First-principles data

r2SCAN gives Ag_{i} migration in tantalum (Ta) (P42/mnm) a Bader charge of Ag (in the lowest state) of -1.14 e, a magnetic moment of Ag (in the lowest state) of 0 μB, a relaxation volume (in the lowest state) of 22.3 Å³ and a shortest Ag-Ta distance (in the lowest state) of 2.43 Å.

r2SCAN predicts that a single interstitial Ag atom in a-HfSiO4 (in charge state 0, mean value across supercells) (remark: a learned potential made the glass; charge or spin leaves the guest in some cells) has a Bader charge of Ag (at the transition state of migration) of 0.67 e, a net spin moment (at the transition state of migration) of 1 μB, a distance from Ag to its nearest atom (at the transition state of migration) of 2.20 Å and a strain energy of the glass (at the transition state of migration) of 1.94 eV.